Computed values

* C2H6Hg [P2_1/c], at 0.5 GPa: r2SCAN+D3(BJ) calculated direct band gap 4.483 eV
* ordered MgHf0.5Zr0.5N2 [P2/m], +2% biaxial strain in the (001) plane, other dimensions held: HSE06 hybrid DFT calculated bandgap energy 2.09 eV